DFT results

[DFT-r2SCAN] Y10FeAl3 (space group P63/mmc): states at the Fermi level = 0.74 per eV per atom
[DFT-r2SCAN] MgRhPt2 (space group P4/mmm): unscreened plasma energy of free electrons = 6.32 eV, least unscreened plasma energy over polarisations = 5.91 eV, lowest plasmon = 19.67 eV, plasmonic quality −ε1/ε2 at 633 nm = 1.0, sunlight absorbed by an opaque piece = 26 %, daylight through a 10 nm film = 20 %
[r2SCAN+rVV10] SeBr2Cl3F6 (space group C2/m): unscreened plasma energy of free electrons = 2.98 eV, least unscreened plasma energy over polarisations = 0.02 eV, lowest plasmon = 1.11 eV, interband onset = 1.11 eV, width of clear window above plasmon = 0.01 eV, plasmonic quality −ε1/ε2 at 633 nm = 0.76
[r2SCAN+rVV10] Rb4Pm3HoS8 (space group R-3m): hole mass (in the ab plane) = 0.65 m_e, hole mass (along c) = 4.0 m_e